Calculated properties

1. Sc2RuIr (Cmmm): PBEsol (remark: doubtful: it relaxed to a cell whose proportions differ from the given one's by over 8%) calculated Eg 0.00 eV
2. rock salt zirconium carbide (Fm-3m): HSE06 calculated Eg 0.00 eV